Computed values

Formula	Symmetry	Functional	Calculated largest energy gap near the Fermi level [eV]	Calculated energy gap between occupied and unoccupied states [eV]
monoclinic LaYTa₂O₈	C2, No. 5	HSEsol	5.576	5.576